Computed values

Compound  System  Theory  ⟨d(N–Ti)⟩ over 3 Ti neighbors of the defect N [Å]
anatase (TiO$_{2}$)  $\mathrm{N_{O}}$, C2v-symmetric defect, net charge -1  HSE06 at r²SCAN's lattice  1.883